Crystal & Symmetry & Case & Functional & Remark & Result \\
\hline
the aqueous cleavage of the Si-O bond of Si(C(CH3)3)(OH)2-OSiH3 (a cluster model of a low-k film or a silane's monolayer) by HF with H3O⁺ & - & 3 further explicit waters, etchant at 1 mol/L, its parts already together, associative path & PBE0-D3(BJ)/SMD//B3LYP-D4 & this method missed its lab check & Gibbs energy barrier at 25 °C (largest rise from the reactants or any minimum reached first) 79.0 kJ/mol; log10 of the Eyring rate per bond in s⁻¹ (25 °C, 1 mol/L of preassociated etchant) -1.1 \\
purple plague (AuAl$_{2}$) & Fm$\bar{3}$m & Sb dissolved, rich limits from the elemental reference phases or the onset of spontaneous vacancy formation, neglecting secondary compound phases & optB86b-vdW on r2SCAN geometries & the same calculation in r2SCAN missed its lab check & equilibrium activation energy of diffusion by Al vacancies, from its most stable site (Au-rich) 1.51 eV; equilibrium activation energy of diffusion by Al vacancies, from its most stable site (Al-rich) 2.78 eV \\
dicobalt silicide (Co$_{2}$Si) & Pnma & O atoms dispersed at random in the lattice interstices, 6.2 for every 100 sites of the host lattice, starting from ferromagnetic order & r2SCAN on PBEsol geometries & any ferromagnetism of this host is weak, and may not be real; this functional tends to overestimate metals' moments & mean size of an atom's magnetic moment 0.59 μB; largest size of an atom's magnetic moment 1.54 μB \\
amorphous In-Zn oxide (In:Zn = 1:2) & - & O atom (bonded to 2 In and 2 Zn; to 2 In and 3 Zn without the defect; 2.87 Å from the defect) at an O vacancy holding two H (charge +2; as one H on metal and a hydroxyl; the missing O was bonded to 2 In and 2 Zn; nearest metals In at 2.1 Å, Zn at 2.1 Å, Zn at 2.4 Å, In at 2.8 Å and Zn at 3.0 Å) & DFT (r2SCAN) & not checked against measurements; a learned potential made the glass; without the cell's charged background, about 0.2 eV higher per unit of positive charge; with the core hole its sign may differ & initial-state O 1s binding-energy shift (relative to its element's mean in the defect-free film) 0.10 eV; initial-state O 1s binding-energy shift (relative to the same atom without the defect) 0.19 eV \\
hydroxyl-covered anatase TiO$_{2}$(001) with a terminal OH density of 4.7 × 10¹⁴ cm⁻² & - & Ti atom (in C8H20N2Ti; bonded to 2 N, and to 2 O of the surface) of the adsorbed product of the step O-H* + O-Ti(NEt2)3* → (O)2Ti(NEt2)2* + HNEt2 (earlier: Ti(NEt2)4 binds at O-H and loses NEt2 as HNEt2), surface coverage 0.78 nm⁻² & r2SCAN on r2SCAN+rVV10 geometries & the real surface's full reconstruction is left out; the product may have lower forms & Bader charge of Ti (ground state) 2.13 e; Bader charge of Ti (with the core hole, counting its charge) 1.89 e; adsorbate's gain of Bader electrons with the core hole (which overstates the charge transfer) 0.50 \\
interstitial O near the interface of amorphous Al2O3 on amorphous SiO2 & - & 5.6 Å into the amorphous SiO2 from interface 1, bonded to 1 O + 1 Si at charge +1, bonded to 2 Si at charge -2 & hybrid DFT (HSE06) & one site in one model; shallow levels aren't counted & stable charge with the Fermi level at the VBM of amorphous Al2O3 1 e; stable charge with the Fermi level at the CBM of amorphous Al2O3 -2 e \\
thermal ALD of RuAl on Al/Ru-terminated RuAl(110) from [RuCl2(CO)3]2, then Al(CH3)3 & - & doses: 10 Pa for 2 s then 100 Pa for 10 s, with 5 s purges & a mean-field microkinetic model on r2SCAN+rVV10//rev-vdW-DF2 (worse than guessing on published processes) & this model missed its lab check; growth from the precursor alone may be false; the model has no sink for the precursor's carbon, so any that stays limits growth; saturation is unsure, as dense layers rebuild the surface; the slab's lower magnetic state isn't used; no growth of RuAl, with solid C favoured; that may be false, as this functional puts deposition too far uphill; not yet steady & net Al growth per cycle (200 °C) 0.030 atoms/nm²; net Ru growth per cycle (200 °C) 0.00 atoms/nm² \\
a shorted capacitor of tetragonal (P4mm) PbTiO3 (001) between Cu(001) electrodes & - & 17 cation planes thick, ending in TiO2, fcc Cu strained to fit the film, abrupt single-domain model & PBEsol on r2SCAN+rVV10 geometries & the same calculation in r2SCAN+rVV10 missed its lab check; the electrode is strained by up to 8.7%; carriers spilled into the film in r2SCAN+rVV10, so barriers and fields reflect a pinned band edge, not the interface; includes any change in the interface's bonding & change in the electron barrier on polarization switching (pointing away from the electrode minus toward it) 0.91 eV \\
Ru/Si-terminated CsCl-type RuSi(110) precovered with 14.4 Si per nm², with CHC adsorbed & - & in-plane cell area 0.97 nm² & r2SCAN+rVV10//rev-vdW-DF2 & the same calculation in rev-vdW-DF2 missed its lab check on clean surfaces; an adsorbed state may be short-lived & formation energy (against CH4(g) and H2(g)) 3.36 eV; change in adsorption energy from the clean surface (positive if weaker) -0.16 eV \\
corundum (aluminum oxide) & - & cobalt atom occupying an aluminum lattice site (CoAl), charge -1, spin 3/2, about C3 symmetry, nucleus: Al with 6 O at 1.83 to 2.02 Å, 2.78 Å from the atom with the most spin, mean of 3 alike & DD-PBE0 on HSE06 geometries & - & quadrupole coupling eQVzz/h of ²⁷Al 1.89 MHz; net spin on the atom (in its Voronoi cell) -0.001 electrons \\
the gas-phase abstraction Sb(N(CH3)2)3 + CH3 → Sb(CH3NCH2)(N(CH3)2)2 + CH4 & - & - & PBE0-D3(BJ)//ωB97X-D3(BJ) & the same calculation in ωB97M-V missed its lab check on activation energies & activation enthalpy at 298 K (from separated reactants, doublet path) 15.9 kJ/mol \\
O_i near the SiO$_{2}$/Si(001) interface in model 3 & - & depth 2.4 Å in amorphous SiO$_{2}$ measured from interface 1, 2 Si bonds in the 0 charge state, 2 Si bonds in the -2 charge state, E$_{F}$ at VBM(Si), chemical potential from isolated O$_{2}$ & hybrid DFT (HSE06) & one site in one model; its depth differs with its charge; not checked against measurements & formation energy (charge -2) 2.76 eV \\
β-Si3N4(0001) with 6.0 NH2 and 6.0 NH per nm² & - & band of the antisymmetric Si-N stretch of NH2 bonded to two Si (one mode per cell) at the reacting site after the step N-MoCl4* + NH3 → N-MoCl3(NH2)* + HCl (earlier: MoCl5 binds at N-H and loses Cl as HCl; one surface proton had also moved), 1.5 nm² cell & rev-vdW-DF2 & such values missed their lab check in r2SCAN+rVV10; the product may have lower forms; less sure, as it couples to atoms that were held & harmonic wavenumber 717 cm-1 \\
Ir (fcc) sigma-9 (221)[1$\bar{1}$0] symmetric tilt boundary containing Ta & - & solute on the Ir site 1.7 Å away from the interface plane, boundary area of 0.89 nm² per solute atom & DFT (r2SCAN) & this method missed its lab check & segregation energy from a substitutional site in bulk Ir (negative if bound) 0.11 eV \\
conversion of [Ge(HPO$_{4}$)(OH)$_{3}$]⁻ and H$_{3}$PO$_{4}$ into [Ge(H$_{2}$PO$_{4}$)$_{2}$(OH)$_{3}$]⁻ in water & - & ligand, in any protonation state: phosphate & ωB97M-V/SMD//B3LYP-D4 with no outer waters & not checked against measurements, and ωB97M-V/SMD's mean absolute error on binding constants is 9.3 log units & log10 of the equilibrium constant at 25 °C 3.4; standard Gibbs energy of reaction at 25 °C -19.5 kJ/mol \\
interstitial F in amorphous In-Ga-Zn-O with an In:Ga:Zn atomic ratio of 1:1:2 & - & site where it relaxes to a fluoride ion in charge state -1, d(F–Zn) = 1.95, 2.47 Å, d(F–Ga) = 2.00 Å, E$_{F}$ = E$_{CBM}$, μ_F = ½E(F$_{2}$) & DD-PBE0 & a learned potential made the glass; not checked against measurements; one site in one model & formation energy (charge -1) -3.37 eV \\
one H2 molecule on free-standing graphene with a trivacancy & - & - & rev-vdW-DF2 on r2SCAN+rVV10 geometries & r2SCAN+rVV10 missed its lab check on the few such cases measured; the molecule can also react with the sheet & adsorption energy (in its physisorption well, negative if bound) -0.057 eV \\
magnesium oxide (MgO) & - & interstitial tin (Sn$_{\mathrm{i}}$) diffusion, path: the lowest for long-range travel, charge +4 & DFT (r2SCAN) & not checked against measurements & lowest principal value of the saddle's elastic dipole less the ground state's orientation average (positive if it expands the crystal) -13.9 eV; middle principal value of the saddle's elastic dipole less the ground state's orientation average (positive if it expands the crystal) 17.0 eV; highest principal value of the saddle's elastic dipole less the ground state's orientation average (positive if it expands the crystal) 25.9 eV \\
HF* dissociation to F* and H* on the Co/Si-terminated CoSi$_{2}$(110) surface & - & - & RPBE//rev-vdW-DF2 & not checked against measurements & reaction energy (each species adsorbed separately) -1.02 eV \\
gallium nitride (GaN) & - & iron atom occupying a gallium lattice site adjacent to a fluorine atom occupying a nitrogen lattice site (FeGa–FN), charge +2, spin 5/2, about Cs symmetry, nucleus: N with 1 Fe at 1.91 Å and 3 Ga at 1.95 to 1.97 Å, 1.91 Å from the atom with the most spin, mean of 2 alike & r2SCAN on HSE06 geometries & in a test radical the isotropic part was over 25% off the all-electron value & isotropic ¹⁴N hyperfine coupling a 5.63 MHz; axial ¹⁴N hyperfine coupling b (A∥ = a + 2b) 1.01 MHz \\
bare AlN(10-10) & - & ordered monolayer of the thiol C12H23F3S (R-SH → RS* + H*, R = 12,12,12-trifluorododecyl, H* on a surface anion), 4.32 molecules per nm², 2 per cell & rev-vdW-DF2 & not checked against measurements & reaction energy per molecule (from the uncoated surface and the gas, negative if favourable) -3.91 eV; reaction energy per area (from the uncoated surface and the gas, negative if favourable) -16.9 eV/nm² \\
YAl3N4 & Cm & vanadium (V, which isn't a vacancy) on Al's site, an ordered alloy, on the 2a site with 4 N neighbours at a mean 1.95 Å & r2SCAN with HSE06 band edges & such peaks were too low in GaN; this method missed its lab check on levels & emission peak if radiative (electron capture at charge +2) 1.42 eV \\
Si$_{3}$H$_{8}$ adsorbate on a C54-type TiSi$_{2}$(111) slab with Si termination and 1.7 preadsorbed C$_{6}$H$_{6}$ per nm² & - & in-plane cell area 1.82 nm² & rev-vdW-DF2 & this method missed its lab check on clean surfaces; a pose with a barely broken bond is lower; an adsorbed state may be short-lived; it may split as it lands; the clean surface's cell may differ in width; it binds differently on the clean surface & change in adsorption energy from the clean surface (positive if weaker) 0.17 eV \\
unpassivated germanium (100) in the p(2×2) tilted-dimer structure & - & C atom (bonded to O and Co; one of 5 alike) of intact adsorbed dicobalt hexacarbonyl tert-butylacetylene, surface coverage 0.78 nm⁻² & HSE06 ΔSCF on r2SCAN+rVV10 geometries & its lab check passed, but had no case like this; partly dissociated, with a bond stretched by over 18%; less sure, as electrons probably drifted into a level that the hole pulls down & core-level C 1s binding energy (from the vacuum level of the adsorbate-free surface, calibrated to one measured line) 292.46 eV \\
quartz (silica) & P3$_{2}$21 & sodium interstitial adjacent to a gallium atom occupying a silicon lattice site (Na$_{\mathrm{i}}$–Ga$_{\mathrm{Si}}$), ground-state configuration in each charge state & DFT (r2SCAN) & the supercell may bias an open shell's anisotropy; not checked against measurements & slope of the formation energy with tensile biaxial strain in the (001) plane (charge +1, Fermi level at the valence band top) -111 meV/%; slope of the formation energy with tensile strain under uniaxial stress along [100] (charge +1, Fermi level at the valence band top, minimum over orientations) -83 meV/%; slope of the formation energy with tensile strain under uniaxial stress along [100] (charge +1, Fermi level at the valence band top, maximum over orientations) 9 meV/% \\
monoclinic HfO2 & P21/c & vacancy of Hf next to interstitial H, net spin 0 μB at charge +1 and 1 μB at charge 0, in a metastable form at charge 0 & r2SCAN + one-dimensional multiphonon theory with HSE06 coupling & the carrier changes its orbital on the way; one vibration describes it poorly; the host also self-traps holes; such values missed their lab check badly, and real capture can be far faster & direct multiphonon capture cross-section at 300 K (hole capture at charge 0) 2.3e-16 cm² \\
Si$_{28}$B$_{24}$N$_{54}$C$_{8}$H$_{10}$ model of amorphous SiBCN with 8 at.% hydrogen & - & reaction Si-N + HBr → Si-Br + H-N of one molecule with one Si-N bond, a single 1.67 Å bond taken as typical, Si under attack has 3 Si–N and 1 Si–C bonds, leaving N bridges 3 Si with angles of 124° and 140° to the attacked bond & rev-vdW-DF2 on r2SCAN+rVV10 geometries & barely checked against measurements; the glass is a bond-switching model; other bonds change too; this glass's gap and easiest reactions may be those of defects; probably about 0.2 eV too low, to judge by coupled cluster on molecules; the attacked bond doesn't fully break & transition-state energy (relative to the free gas and the empty glass) 6.38 eV; activation barrier (from the molecule's lowest state beside the bond) 0.20 eV \\
splitting of the adsorbed aluminum acetylacetonate complex Al(acac)I2 into surface-bound Al(acac)I and I species on IrAl(110) terminated by a mixed Al–Ir plane & - & acac: acetylacetonate & r2SCAN+rVV10//rev-vdW-DF2 & the same calculation in rev-vdW-DF2 missed its lab check & activation barrier from the adsorbed reactant 0.07 eV; energy of the transition state relative to the gas-phase reactant -2.80 eV \\
2H-phase WSe$_{2}$ (P63/mmc) with 2.08% O-for-Se substitution (dopant concentration 6.7×10²⁰ cm⁻³) & - & periodically doped bulk layered solid, neutral dopants, cell held at the pristine r2SCAN+rVV10 size and shape, no spin-orbit interaction & LAK on r2SCAN+rVV10 geometries & the same calculation in HSE06 missed its lab check & calculated change in the band gap on doping (between the host-like band edges) -0.001 eV \\
diamond cubic Si & Fd-3m & Al on Si's site next to Te on Si's site, net spin 0 μB at charge +1 and 1 μB at charge 0 & r2SCAN + one-dimensional multiphonon theory with HSE06 coupling & depends on the cell's size; other routes probably dominate; near or past the s-wave limit, so it only shows fast capture; such values missed their lab check badly, and real capture can be far faster & direct multiphonon capture cross-section at 300 K (electron capture at charge +1) 3.5e-13 cm² \\
bixbyite indium(III) oxide & - & silicon atom occupying an indium lattice site adjacent to a gallium atom occupying an indium lattice site (SiIn–GaIn), C1-symmetric defect with net charge +1 & HSE06 at r2SCAN's lattice & - & mean distance from Si to 4 O neighbours (for the defect's Si) 1.686 Å \\
aluminium fluoride (AlF$_{3}$) & - & F knock-on, α-AlF$_{3}$ structure, struck atom bonded to 2 Al, 176-atom cell, T = 0 K, recoil about 3° off [0001] and 54° off the nearest bond vector, passing 0.8 Å from the F atom 4.1 Å ahead, one 15.7 eV recoil run & HSE06 on r2SCAN geometries & not checked against measurements & potential energy over the perfect crystal's (at the trajectory's highest frame) 11.90 eV \\